{"compound": "Cu3VSe4 (copper vanadium selenide)", "space_group": "I-43m, #217", "method": "r2SCAN", "⟨dNN⟩ [Å]": 2.458, "lattice constant a [Å]": 6.605, "average distance from the Cu site to its 4 nearest neighbors [Å]": 2.725}
{"compound": "BaAu2", "space_group": "P6/mmm, #191", "method": "RPBE", "D(E) averaged from about 0.2 eV below to about 0.2 eV above EF [states/eV per atom]": 0.307, "mean Fermi velocity ⟨vF⟩ [10⁵ m/s]": 7.097}